DFT results

With r2SCAN, we obtain for Au₃BiO₆ (Cmmm, orthorhombic) a V/N of 13.9 A^3/atom. With rev-vdW-DF2, we obtain for ZrTiSSe₃ (Pm, monoclinic) (under uniaxial strain of +1.5% in the [001] direction) a V/N of 22.8 A^3/atom. With LDA, we obtain for RbAgSiBr₆ (P312, trigonal) an elastic constant C11 of 34.29 GPa, an elastic constant C12 of 27.83 GPa, an elastic constant C13 of 17.71 GPa, an elastic constant C33 of 16.53 GPa and an elastic constant C44 of 10.96 GPa. With r2SCAN, we obtain for UCo2P2 (P4/nmm) a V/N of 13.8 A^3/atom.